{"compound": "Cl loss from cyclo[CH(SiCl3)CHCHCHCH]* to the surface, giving cyclo[CH(SiCl2)CHCHCHCH]* + Cl*, on Ni/Si-terminated NiSi(111)", "method": "r2SCAN+rVV10//rev-vdW-DF2", "remark": "not checked against measurements", "ΔE_rxn (species adsorbed separately) [eV]": -1.24}
{"compound": "corundum (aluminium oxide)", "system": "Y_Al center, neutral charge state, isotropic average", "method": "PBEsol (partly with r2SCAN force constants) + T-matrix and Boltzmann transport", "remark": "the same calculation in r2SCAN missed its lab check", "lattice heat conductivity for 1 × 10¹⁷ defects per cubic centimetre at room temperature [W/m-K]": 36.4, "lattice thermal conductivity at room temperature for a defect concentration of 1 × 10¹⁸ cm⁻³ [W/m-K]": 36.2, "phononic thermal conductivity at room temperature with 1 × 10¹⁹ defects per cubic centimetre [W/m-K]": 34.3, "κ_ph (T = 300 K, N_def = 1 × 10²⁰ cm⁻³) [W/m-K]": 26.3, "κ_lat(300 K) at a defect concentration of 1×10²¹ cm⁻³ [W/m-K]": 12.9}